Computed values

Task: estimate the ωB97M-V//ωB97X-D3(BJ) result for the gas-phase dissociative electron attachment e⁻ + SnF(hmds) → SnF⁻ + hmds (hmds: bis(trimethylsilyl)amido) (remark: not checked against measurements).
Answer: 0 K thermochemical threshold energy 2.52 eV

Q: What does r2SCAN-D4//ωB97X-D3(BJ) give for the gas-phase dissociative electron attachment e⁻ + MgCl(NiPr2) → MgCl + NiPr2⁻ (remark: not checked against measurements)?
A: The 0 K thermochemical threshold energy is 2.16 eV.

Q: What does r2SCAN-D4//ωB97X-D3(BJ) give for the gas-phase ion-pair formation e⁻ + CoCp(CO)(py) → Co(CO)(py)⁺ + Cp⁻ + e⁻ (py: pyridine) (remark: not checked against measurements; the double hybrid and the other functionals disagree; a ground state's spin is unsure)?
A: The 0 K thermochemical threshold energy is 6.89 eV.

Q: What does PBE0-D3(BJ)//ωB97X-D3(BJ) give for the gas-phase dissociative ionization e⁻ + Al(OH)(Me-amd)2 → Al(OH)(Me-amd) + Me-amd⁺ (rearranged) + 2 e⁻ (Me-amd: N,N'-dimethylacetamidinato) (remark: not checked against measurements)?
A: The 0 K thermochemical threshold energy is 12.76 eV.

Task: estimate the r2SCAN-D4//ωB97X-D3(BJ) result for the gas-phase dissociative ionization e⁻ + SeCl(OtBu) → Se(OtBu) + Cl⁺ + 2 e⁻ (remark: not checked against measurements).
Answer: 0 K thermochemical threshold energy 15.70 eV

Q: What does CCSD(T)//ωB97X-D3(BJ) give for the gas-phase dissociative electron attachment e⁻ + MoCpMe2 → MoMe2⁻ + Cp (remark: not checked against measurements; a ground state's spin is unsure)?
A: The 0 K thermochemical threshold energy is 2.82 eV.

Q: What does CCSD(T)//ωB97X-D3(BJ) give for the gas-phase dissociative electron attachment e⁻ + GaCl2(NMe3) → GaCl2⁻ + NMe3 (remark: not checked against measurements)?
A: The 0 K thermochemical threshold energy is -1.78 eV.

Task: estimate the r2SCAN-D4//ωB97X-D3(BJ) result for the gas-phase dissociative electron attachment e⁻ + MnCp(CO)(CNMe) → MnCp(CNMe)⁻ + CO (CNMe: methyl isocyanide) (remark: not checked against measurements; a ground state's spin is unsure).
Answer: 0 K thermochemical threshold energy 1.25 eV

Task: estimate the ωB97M-V//ωB97X-D3(BJ) result for the gas-phase dissociative electron attachment e⁻ + Si(OMe)3(dmp) → Si(OMe)3 + dmp⁻ (dmp: 3-dimethylaminopropyl) (remark: not checked against measurements).
Answer: 0 K thermochemical threshold energy 4.10 eV

Q: What does r2SCAN-D4//ωB97X-D3(BJ) give for the gas-phase dissociative ionization e⁻ + SiMe3(hfac) → SiMe3 + hfac⁺ (rearranged) + 2 e⁻ (hfac: hexafluoroacetylacetonato) (remark: not checked against measurements)?
A: The 0 K thermochemical threshold energy is 14.42 eV.

Q: What does CCSD(T)//ωB97X-D3(BJ) give for the gas-phase dissociative electron attachment e⁻ + Ir(allyl)(CO)2 → Ir(CO)2 + allyl⁻ (remark: not checked against measurements)?
A: The 0 K thermochemical threshold energy is 3.05 eV.

Task: estimate the ωB97M-V//ωB97X-D3(BJ) result for the gas-phase dissociative ionization e⁻ + Sc(OEt)3 → Sc(OEt)2⁺ + OEt + 2 e⁻ (remark: not checked against measurements; a structure keeps a stray imaginary mode).
Answer: 0 K thermochemical threshold energy 10.40 eV

Q: What does ωB97M-V//ωB97X-D3(BJ) give for the gas-phase dissociative ionization e⁻ + AsH(NEt2)2 → As(NEt2)2⁺ + H + 2 e⁻ (remark: not checked against measurements)?
A: The 0 K thermochemical threshold energy is 8.49 eV.

Task: estimate the CCSD(T)//ωB97X-D3(BJ) result for the gas-phase dissociative ionization e⁻ + VCl3(SMe) → VCl3 + SMe⁺ (rearranged) + 2 e⁻ (remark: not checked against measurements; some of this molecule's thresholds have a large triples correction).
Answer: 0 K thermochemical threshold energy 10.42 eV

Q: What does ωB97M-V//ωB97X-D3(BJ) give for the gas-phase dissociative electron attachment e⁻ + Nb(SiMe3)Cl4 → NbCl4 + SiMe3⁻ (remark: not checked against measurements)?
A: The 0 K thermochemical threshold energy is 0.70 eV.

Task: estimate the CCSD(T)//ωB97X-D3(BJ) result for the gas-phase dissociative attachment Co(CO)2(NO)(OH2) + e⁻ → NO + Co(CO)2(OH2)⁻, with Co(CO)2(OH2)⁻ held together only loosely (remark: not checked against measurements; some of this molecule's thresholds have a large triples correction; a ground state's spin is unsure).
Answer: 0 K thermochemical threshold energy 1.38 eV

Task: estimate the B2GP-PLYP-D3(BJ)//ωB97X-D3(BJ) result for the gas-phase dissociative ionization e⁻ + BH2(NiPr2) → BH(NiPr2)⁺ + H + 2 e⁻ (remark: not checked against measurements).
Answer: 0 K thermochemical threshold energy 10.19 eV

Task: estimate the ωB97M-V//ωB97X-D3(BJ) result for the gas-phase dissociative ionization e⁻ + VO(OEt)3 → V(OEt)3⁺ + O + 2 e⁻ (remark: not checked against measurements).
Answer: 0 K thermochemical threshold energy 12.39 eV

Task: estimate the r2SCAN-D4//ωB97X-D3(BJ) result for the gas-phase dissociative electron attachment e⁻ + FeCpEt(CO)2 → FeEt(CO)2⁻ (rearranged) + Cp (remark: not checked against measurements; the double hybrid and the other functionals disagree).
Answer: 0 K thermochemical threshold energy 2.09 eV

Q: What does ωB97M-V//ωB97X-D3(BJ) give for the gas-phase ion-pair formation e⁻ + MoCl2(NMe2) → MoCl2⁻ + NMe2⁺ (rearranged) + e⁻ (remark: not checked against measurements)?
A: The 0 K thermochemical threshold energy is 6.72 eV.

Task: estimate the PBE0-D3(BJ)//ωB97X-D3(BJ) result for the gas-phase dissociative ionization e⁻ + Hf(NH2)(NMe2)2 → Hf(NH2)(NMe2) + NMe2⁺ (rearranged) + 2 e⁻ (remark: not checked against measurements).
Answer: 0 K thermochemical threshold energy 9.70 eV

Q: What does B2GP-PLYP-D3(BJ)//ωB97X-D3(BJ) give for the gas-phase dissociative ionization e⁻ + As(NEtMe)2(OH) → As(NEtMe)2 + OH⁺ + 2 e⁻ (remark: not checked against measurements)?
A: The 0 K thermochemical threshold energy is 16.56 eV.

Task: estimate the r2SCAN-D4//ωB97X-D3(BJ) result for the gas-phase dissociative electron attachment e⁻ + YCp2(SH) → YCp(SH)⁻ + Cp (remark: not checked against measurements).
Answer: 0 K thermochemical threshold energy 3.61 eV

Q: What does r2SCAN-D4//ωB97X-D3(BJ) give for the gas-phase ion-pair formation e⁻ + Ir(iPr-amd)(C2H4) → Ir(C2H4)⁻ + iPr-amd⁺ (rearranged) + e⁻ (iPr-amd: N,N'-diisopropylacetamidinato) (remark: not checked against measurements; a ground state's spin is unsure)?
A: The 0 K thermochemical threshold energy is 8.63 eV.

Q: What does CCSD(T)//ωB97X-D3(BJ) give for the gas-phase ion-pair formation e⁻ + CrO2Et2 → Cr(O)Et2⁺ (rearranged) + O⁻ + e⁻ (remark: not checked against measurements; some of this molecule's thresholds have a large triples correction)?
A: The 0 K thermochemical threshold energy is 11.36 eV.

Task: estimate the PBE0-D3(BJ)//ωB97X-D3(BJ) result for the gas-phase dissociative ionization e⁻ + Ti(OMe)4(NHMe2) → Ti(OMe)4 + HNMe2⁺ + 2 e⁻ (remark: not checked against measurements).
Answer: 0 K thermochemical threshold energy 8.59 eV

Task: estimate the CCSD(T)//ωB97X-D3(BJ) result for the gas-phase dissociative electron attachment e⁻ + Ni(MeCp)(OH) → Ni(OH) + MeCp⁻ (remark: not checked against measurements; spin-contaminated).
Answer: 0 K thermochemical threshold energy 2.24 eV

Task: estimate the PBE0-D3(BJ)//ωB97X-D3(BJ) result for the gas-phase dissociative electron attachment e⁻ + ZrPh(OMe)3 → Zr(OMe)3 + Ph⁻ (remark: not checked against measurements).
Answer: 0 K thermochemical threshold energy 2.48 eV

Q: What does B2GP-PLYP-D3(BJ)//ωB97X-D3(BJ) give for the gas-phase dissociative electron attachment e⁻ + Cu(hfac)2 → Cu(hfac)⁻ + hfac (hfac: hexafluoroacetylacetonato) (remark: not checked against measurements)?
A: The 0 K thermochemical threshold energy is 1.38 eV.

Task: estimate the B2GP-PLYP-D3(BJ)//ωB97X-D3(BJ) result for the gas-phase dissociative electron attachment e⁻ + Sc(NH2)(OEt)2 → Sc(OEt)2 + NH2⁻ (remark: not checked against measurements).
Answer: 0 K thermochemical threshold energy 3.58 eV

Task: estimate the B2GP-PLYP-D3(BJ)//ωB97X-D3(BJ) result for the gas-phase dissociative ionization e⁻ + ScCl2(NMe2) → ScCl2 + NMe2⁺ (rearranged) + 2 e⁻ (remark: not checked against measurements).
Answer: 0 K thermochemical threshold energy 9.85 eV

Q: What does ωB97M-V//ωB97X-D3(BJ) give for the gas-phase dissociative ionization e⁻ + IrCp(CO)(NCMe) → IrCp(NCMe) + CO⁺ + 2 e⁻ (NCMe: acetonitrile) (remark: not checked against measurements)?
A: The 0 K thermochemical threshold energy is 15.78 eV.